HSE06 run on RbNiO2 (space group C2/m) finished: calculated electronic band gap = 3.11 eV
r2SCAN+rVV10 run on Fr2BeOs(CN)6 (space group Fm-3m) finished: volume per atom = 16.5 Å^3/atom
r2SCAN run on MgCuP (space group Pnma, #62) finished: energy released on O2 uptake = 9.41 eV per molecule, O2 uptake by weight in the first reaction step = 13.5 %
PBE run on Ti6RhIr (space group Pm-3, #200) finished: D_calc = 7.65 g/cm^3, energy above the convex hull of competing phases = 27 meV/atom, cohesive energy of the solid = 6.09 eV per atom, electronic DOS g(EF) = 1.59 per eV per atom
PBE run on Ta4AlGe (space group P4/nbm, #125) finished: net spin moment = 0.00 Bohr magnetons per atom
HSE06 run on Ag2BeI4 (space group I-42m, #121) finished: calculated electronic band gap = 3.47 eV
r2SCAN run on MnFeGaO4 (space group Imma, #74) finished: D_calc = 5.45 g/cm^3, energy above the convex hull of competing phases = 17 meV/atom, cohesive energy of the solid = 5.07 eV per atom
r2SCAN run on rhodium ditelluride (space group Pa-3, #205) finished: D_calc = 8.66 g/cm^3, energy above the convex hull of competing phases = 37 meV/atom, cohesive energy of the solid = 3.76 eV per atom, electronic DOS g(EF) = 0.66 per eV per atom; vs observed: density 8.84 g/cm³ (pyrite, polycrystal)
r2SCAN+rVV10 run on KSbSe2 (space group C2/c) finished: reaction energy for loss of selenium as a solid = 0.60 eV per atom, relative mass loss Δm/m0 for the first Se removal step = 24.8 %
r2SCAN+U run on Li9Fe5O14 (space group P1) finished: calculated smallest direct band-gap energy Eg,dir = 0.60 eV
r2SCAN0 run on Na2Ca(SO4)2 (space group C2/c) finished: calculated smallest direct band-gap energy Eg,dir = 9.04 eV, D_calc = 2.85 g/cm^3, energy above the convex hull of competing phases = 1 meV/atom; vs observed: density 2.8 g/cm³ (glauberite)
r2SCAN+U run on vanadium dioxide (space group Pmn21, #31) finished: maximum magnetic moment on an individual atom = 0.82 Bohr magnetons, magnetisation μ0M = 0.39 T, E(lowest non-FM order) − E(FM) = 4 meV per magnetic atom
r2SCAN+U run on LiMg2CoO4 (space group R-3m) finished: D_calc = 4.04 g/cm^3
PBE run on Lu2Ni3B6 (space group Cmmm, #65) finished: E_form = -0.58 eV per atom
r2SCAN+rVV10 run on chalcopyrite copper indium sulfide (space group I-42d, #122) finished: bulk elastic modulus = 77 GPa; vs observed: bulk modulus 71.1 GPa (chalcopyrite)
evGW0 from r2SCAN run on BaSrO2 (space group P63/mmc, #194) finished: minimum vertical QP gap in eigenvalue-only self-consistent GW with fixed W (evGW0) = 5.17 eV
r2SCAN run on Rb2Na3(N3)5 (space group P-1, #2) finished: E_form = -0.13 eV per atom
r2SCAN+rVV10 run on ReO2Cl2 (space group C2/m, #12) finished: net spin moment = 0.00 Bohr magnetons per atom
r2SCAN run on Ta5W5Ge2C8 (space group R3m, #160) finished: net spin moment = 0.00 Bohr magnetons per atom
r2SCAN run on CaLu3N3 (space group Pm-3m, #221), NM calculation finished: rigidity modulus = 108 GPa, E-modulus = 255 GPa
r2SCAN+rVV10 run on Cs3Ni2O4 (space group Cmcm) finished: E_form = -1.41 eV per atom
r2SCAN run on Na2LuAuCl6 (space group P21/c, #14) finished: D_calc = 3.74 g/cm^3, energy above the convex hull of competing phases = 72 meV/atom, cohesive energy of the solid = 3.63 eV per atom
r2SCAN run on CuMn2O4 (space group I41/amd) finished: D_calc = 5.50 g/cm^3, energy above the convex hull of competing phases = 23 meV/atom, cohesive energy of the solid = 4.81 eV per atom, electronic DOS g(EF) = 0.47 per eV per atom; vs observed: CuMn2O4 (Fd-3m): density 5.01 g/cm³
r2SCAN run on MnAs2 (space group C2/m) finished: E_form = -0.09 eV per atom